Computed values

Within r²SCAN+rVV10, a single O2 molecule on a free-standing h-BN monolayer containing a ten-atom hole of two fused rings, with one H on each of its 8 rim atoms (relaxed defect asymmetric between its two sides, one designated the upper) (remark: r2SCAN+rVV10 missed its lab check on the few such cases measured; bonds of the sheet break open; the molecule pulls one of the sheet's atoms from its place; one such state, which may not be the lowest) is found to have an energy relative to the free gas (chemisorbed) of -2.07 eV.
Within HSE06 on r²SCAN geometries, an In atom (bonded to 6 O; 3.80 Å from the defect) at an O vacancy holding one H (charge +1; as H on metal; the missing O was bonded to 2 In, 1 Ga and 1 Zn; nearest metals Ga at 1.6 Å, Zn at 2.1 Å, In at 2.4 Å, In at 2.5 Å and Ga at 3.2 Å) in In-Ga-Zn oxide (amorphous, 4:1:1 metal atomic ratio) (remark: such values missed their lab check, which had only other elements; a learned potential made the glass) is found to have a quadrupole coupling C_Q of ¹¹⁵In of 169 MHz.
Within rev-vdW-DF2//r²SCAN+rVV10, Au(111) slab, initially bare, with F surface coverage of 1.1 atoms per square nanometre (A = 0.87 nm² per surface cell) (remark: r2SCAN+rVV10 missed its lab check on level shifts) is found to have a work function of 5.71 eV and a change in work function from the unmodified surface of 0.27 eV.
Within r²SCAN on r²SCAN+rVV10 geometries, an N atom (bonded to 2 C and Hf, and to Pd of the surface; one of 2 alike) of intact adsorbed Hf(NMe2)4 on bare Pd(111) slab (adsorbed at a surface density of 0.95 × 10¹⁴ per cm²) is found to have a Bader charge of N (ground state) of -1.13 e, a Bader charge of N (with the core hole, counting its charge) of -1.16 e and an adsorbate's gain of Bader electrons with the core hole (which overstates the charge transfer) of 0.71.